Calculated properties

Calculations on the elementary step Al(N(CH3)2)2Cl* → Al(N(CH3)2)2* + Cl* over the Al–Sc-terminated (111) surface of Al3Sc with optB88-vdW//rev-vdW-DF2 (remark: this method puts whole depositions too far uphill) yield a reaction energy E_rxn, non-interacting separate adsorbates of 0.11 eV.
With optB88-vdW//r2SCAN+rVV10, we obtain for the reaction SiH3Me → SiH2Me* + H* (SiH3Me = methylsilane) on bare Si(100), with buckled dimers (p(2×2)) (1.18 nm² cell) (remark: not checked against measurements) a ΔE_rxn (separated reactants → adsorbed products) of -2.22 eV.